Calculated properties

| compound | system | method | remark | result |
|---|---|---|---|---|
| gas-phase dissociation In(OEt)3⁺ → In(OEt)2 + OEt⁺ (rearranged) | - | ωB97M-V//ωB97X-D3(BJ) | not checked against measurements | dissociation energy at 0 K 0.57 eV |
| fcc copper (110) with a clean, smooth surface | A = 108 Å² per surface cell | LAK + Boltzmann transport | the same calculation in r2SCAN missed its lab check | complement of the specularity parameter, 1 - p (0 for specular scattering) 0.110; surface-scattering contribution to the resistivity–thickness product per surface, thick-film limit, averaged over current directions 1.45 μΩ cm nm; surface-scattering contribution to the resistivity–thickness product per surface, thick-film limit, current along [1$\bar{1}$0] 0.43 μΩ cm nm; surface-scattering contribution to the resistivity–thickness product per surface, thick-film limit, current along [001] 2.49 μΩ cm nm; drift-momentum loss fraction 1 − p on electron scattering, as calculated before relaxation (specular = 0) 0.113; excess resistivity × film thickness per surface, thick-film limit, assuming completely diffuse surface scattering 13.18 μΩ cm nm |